DFT results

Calculations on a Si dangling bond (backed by two N and one O) near the interface of SiO2 on Si3N4 (0.7 Å into the amorphous Si3N4 from interface 2, total charge +1, reaction: Si-H → bare Si + H on a nearby anion) with r²SCAN (remark: one path at one site in one model; the reactants have a lower arrangement; only H's modes are counted; not checked against measurements) yield a zero-point correction to the forward barrier (with hydrogen) of -0.101 eV, a zero-point correction to the forward barrier (with deuterium) of -0.071 eV, a zero-point correction to the reverse barrier (with hydrogen) of -0.149 eV, a zero-point correction to the reverse barrier (with deuterium) of -0.106 eV, a zero-point correction to the reaction energy (with hydrogen) of 0.049 eV and a zero-point correction to the reaction energy (with deuterium) of 0.034 eV.